Simulation summary

transition-state theory on rev-vdW-DF2//r2SCAN+rVV10 gives the reaction O-H* + AsH3 → O-AsH2* + H2 on non-crystalline Al2O3 with 7.2 surface OH groups per square nanometer (10 Pa gas pressure, 1.11 nm² cell) (remark: this method missed its lab check on sticking probabilities; a lower path may exist; a product has no bond to the surface, and might desorb; includes a surface proton's move; one patch of a glass that a learned potential made; the slab has a lower form) a log10 of the reverse rate constant in s⁻¹ (250 °C) of -0.2.
transition-state theory on rev-vdW-DF2//r2SCAN+rVV10 gives the reaction O-H* + SiH3Cl → O-SiH3* + HCl on non-crystalline SiO2 with 4.1 surface OH groups per square nanometer (10 Pa gas pressure, 1.45 nm² cell) (remark: this method missed its lab check on sticking probabilities; one patch of a glass that a learned potential made; the reference surface relaxed to a lower form; the slab has a lower form) a log10 of the reverse rate constant in s⁻¹ (250 °C) of 2.1 and a log10 of the reaction probability per collision (250 °C) of -9.7.
transition-state theory on rev-vdW-DF2//r2SCAN+rVV10 predicts that the reaction [C4H9O3P]H* + MoO2Cl2 → [C4H9O3P]MoO2Cl* + HCl at a full inhibitor layer of butylphosphonic acid (bound by BuPO3H2 → PC4H10O3* + ½ H2; 5.6 per nm²), less one molecule per cell, on bare TiN(100) (1.78 nm² cell, gas at 10 Pa) (remark: not checked against measurements; from a constrained structure, not a true saddle; the top may be a constrained point on the way into the layer; with estimated vibrations) has a log10 of the reverse rate constant in s⁻¹ (400 °C) of 11.5 and a log10 of the reaction probability per collision (400 °C) of -8.2.
transition-state theory on rev-vdW-DF2//r2SCAN+rVV10 gives the reaction Ta(NMe2)5 → Ta(NMe2)4* + NMe2* (Ta(NMe2)5 = pentakis(dimethylamido)tantalum) at a full inhibitor layer of acetylacetone (enol) (bound by Hacac → C5H7O2* + ½ H2; 2.7 per nm²), less one molecule per cell, on W (110), bare (10 Pa gas pressure, 1.48 nm² cell) (remark: not checked against measurements; a product has no bond to the surface, and might desorb; with estimated vibrations) a log10 of the reverse rate constant in s⁻¹ (250 °C) of -0.5.